{"formula": "LaAg2Al2", "sg": "I4/mmm", "xc": "r2SCAN+D3(BJ)+SOC", "calculated electronic band gap [eV]": 0.00}
{"formula": "Ca4As2ClI", "sg": "R-3m", "xc": "PET-OMat-S (machine-learned potential)", "cell volume per atom [Å³ per atom]": 29.3}
{"formula": "VNbMoP3", "sg": "R3", "case": "+1.6% biaxial strain in the (0001) plane", "xc": "SOGGA", "DOS within ~0.2 eV of E_F [states/eV per atom]": 0.471, "strain energy [meV/atom]": 5.623, "avg. in-plane stress (+ = tension) [GPa]": 4.254}
{"formula": "MgZr2Sn", "sg": "P4/mmm", "xc": "rMS-RPBEl", "DOS within ~0.2 eV of E_F [states/eV per atom]": 0.817, "mean carrier speed at the Fermi energy [10⁵ m/s]": 4.051}